Computed values

double perovskite WNiCa2O6, (010)-oriented surface, 8.3 Å thick film / DFT-HSE06 / theoretical energy band gap 3.24 eV
Ru2TaNbC3 in P-1 / DFT-HSE06 / theoretical energy band gap 0.00 eV
monoclinic CuZnAg4La8Mg2 in No. 10 / DFT-HSE06 / theoretical energy band gap 0.00 eV
HfB2, (10-11) film, about 15 Å thick, with Zr for the outermost Hf / DFT-PBEsol / theoretical energy band gap 0.00 eV
orthorhombic MgHg2O3 in No. 36 / revTPSS / theoretical energy band gap 0.00 eV
tetragonal Au2Ta3 in No. 139, (001)-oriented surface, 22.8 Å thick film / DFT-HSE06 / theoretical energy band gap 0.00 eV
cubic CrAlLa6O2 in No. 225 / DFT-r2SCAN / theoretical energy band gap 0.00 eV
triclinic H3CdSeBr3 in No. 1 / DD-r²SCANH / theoretical energy band gap 4.73 eV
rhombohedral Ga2InAu4 in No. 166 / HISS / theoretical energy band gap 0.00 eV
Sc2W2C3 in C2/m, (001) surface, 10.3 Å film / HSE12 / theoretical energy band gap 0.00 eV
PtPd8As2 in C2/m, (110) surface, 3.8 Å film / DFT-r2SCAN / theoretical energy band gap 0.00 eV
RbRuF6 in R-3m / SOGGA / theoretical energy band gap 1.20 eV
tetragonal Ir5TiSc4 in No. 123 / r²SCAN+D3(BJ) / theoretical energy band gap 0.00 eV
tetragonal Ni8Mo in No. 139, (100)-oriented surface, 7.4 Å thick film / DFT-r2SCAN / theoretical energy band gap 0.00 eV
L21 GaCo2Ta, (110)-oriented surface, 6.2 Å thick film / WC / theoretical energy band gap 0.00 eV
In2Al2PSb2As in Cmm2 / DFT-HSE06 / theoretical energy band gap 0.90 eV